| Crystal | System | Theory | Remark | Peak cross-section of the O K-edge absorption (1st of 2 peaks) [Mb] | Peak cross-section of the O K-edge absorption (2nd of 2 peaks) [Mb] |
|---|---|---|---|---|---|
| amorphous InGaZnO4 of low density (5.53 g/cm³) | O atom (neighbours In at 2.08 Å (which has 4 O), In at 2.18 Å (5 O), In at 2.28 Å (6 O), In at 2.33 Å (5 O); 2.65 Å from the defect) at an O vacancy (charge +2; the missing O was bonded to 3 In and 1 Ga; nearest metals In at 1.7 Å, Ga at 2.5 Å, In at 2.5 Å, In at 2.6 Å and Zn at 3.0 Å), 1 eV broadening, energy scale calibrated to ZnO's measured peak | LAK with a full core hole on r²SCAN geometries | not checked against measurements; a learned potential made the glass; includes a lasting rearrangement of the glass | 0.97 | 0.72 |